Compound & Symmetry & Method & Valence-band separation Ev1 − Ev2 [eV] \\
\hline
Rb2NaAgSe2 & Ibam & r²SCAN+rVV10 & 0.01 \\
VAsO4 & Pnna & r2SCAN meta-GGA & 0.00 \\